Formula; Symmetry; System; Functional; Calculated E_gap [eV]; measured
Sn4Ni2Pd; R-3m; at 4 GPa; HSE06 hybrid DFT; 0.0; -
GaZnPdRu; Pmmm; -; HISS; 0.0; -
magnesium germanium phosphide; P-4m2; -; HSE06 hybrid DFT; 1.1; MgGeP2 (sphalerite, F-43m): band gap = 2.0 eV
Hg2KBSe2S2; Pmn2_1; -; PBEsol+D3(BJ); 0.0; -